Simulation summary

* Ge2Si2C in Cm: r2SCAN+SOC density of states within about 0.4 eV of the Fermi energy 0.038 states/eV per atom
* Ag2CuAl2 in R3m: r2SCAN+rVV10 density of states within about 0.4 eV of the Fermi energy 0.277 states/eV per atom
* W4Mo2C3 in Cm: DFT-r2SCAN density of states within about 0.4 eV of the Fermi energy 0.554 states/eV per atom
* SrLaIr2Ga2 in P-3m1, Pt at the Ir position, site fraction 1/8: DFT-HSE06 density of states within about 0.4 eV of the Fermi energy 0.487 states/eV per atom
* VW3N4 in Pmm2: DFT-PBEsol density of states within about 0.4 eV of the Fermi energy 0.501 states/eV per atom
* infinite-layer CaCuO2, Ag at the Ca position, site fraction 1/8: DFT-r2SCAN density of states within about 0.4 eV of the Fermi energy 0.241 states/eV per atom
* Nb2MoRu4Ag in P4/mmm: r2SCAN+SOC density of states within about 0.4 eV of the Fermi energy 0.782 states/eV per atom
* CaBi2RuO6 in R3, Pb substituting for Bi (site 1 of 2), 1 in 6: AM05 density of states within about 0.4 eV of the Fermi energy 0.542 states/eV per atom, spin polarization ratio near the Fermi energy -14.18 %, total spin moment per cell 2.155 μB, maximum atom-resolved spin moment 1.399 μB